Calculated properties

DFT (LDA) predicts that LiHCl2 (Pnnm, orthorhombic) has a TDDFT absorption depth at 30.4 nm of 333.8 nm, a TDDFT absorption depth at 58.4 nm of 11.9 nm, a TD-DFT reflectivity R at λ = 30.4 nm of 0.29 %, a TD-DFT reflectivity R at λ = 58.4 nm of 9.1 % and an attenuation length at λ = 30.4 nm normalized to its value at λ = 58.4 nm of 28.1.
DFT-r2SCAN predicts that PtW3 (P63/mmc, hexagonal) has a TDDFT absorption depth at 30.4 nm of 13.8 nm, a TDDFT absorption depth at 58.4 nm of 4.7 nm, a TD-DFT reflectivity R at λ = 30.4 nm of 0.76 % and a TD-DFT reflectivity R at λ = 58.4 nm of 38.5 %.
DFT (LDA) gives PaEuS4 (I41/amd, tetragonal) a TDDFT absorption depth at 30.4 nm of 27.2 nm, a TDDFT absorption depth at 58.4 nm of 17.1 nm, a TD-DFT reflectivity R at λ = 30.4 nm of 0.82 %, a TD-DFT reflectivity R at λ = 58.4 nm of 4.5 % and an attenuation length at λ = 30.4 nm normalized to its value at λ = 58.4 nm of 1.6.
DFT (LDA) predicts that CrZrB4 (Cmmm, orthorhombic) has a TDDFT absorption depth at 30.4 nm of 12.2 nm, a TDDFT absorption depth at 58.4 nm of 8.1 nm, a TD-DFT reflectivity R at λ = 30.4 nm of 2.95 % and a TD-DFT reflectivity R at λ = 58.4 nm of 31.3 %.
DFT (LDA) gives LiPS4 (C2/m, monoclinic) a TDDFT absorption depth at 30.4 nm of 359.0 nm, a TDDFT absorption depth at 58.4 nm of 20.0 nm, a TD-DFT reflectivity R at λ = 30.4 nm of 0.18 %, a TD-DFT reflectivity R at λ = 58.4 nm of 7.3 % and an attenuation length at λ = 30.4 nm normalized to its value at λ = 58.4 nm of 18.0.
DFT (LDA) predicts that RhOs2 (Cmcm, orthorhombic) has a TDDFT absorption depth at 30.4 nm of 17.6 nm, a TDDFT absorption depth at 58.4 nm of 3.6 nm, a TD-DFT reflectivity R at λ = 30.4 nm of 1.63 % and a TD-DFT reflectivity R at λ = 58.4 nm of 36.2 %.
DFT-r2SCAN predicts that AlOs2Si (Pmma, orthorhombic) has a TDDFT absorption depth at 30.4 nm of 26.6 nm, a TDDFT absorption depth at 58.4 nm of 6.8 nm, a TD-DFT reflectivity R at λ = 30.4 nm of 1.21 % and a TD-DFT reflectivity R at λ = 58.4 nm of 35.7 %.
DFT (LDA) predicts that Ir5Pt4B (R3m) has a TDDFT absorption depth at 30.4 nm of 11.3 nm, a TDDFT absorption depth at 58.4 nm of 3.8 nm, a TD-DFT reflectivity R at λ = 30.4 nm of 2.87 % and a TD-DFT reflectivity R at λ = 58.4 nm of 31.1 %.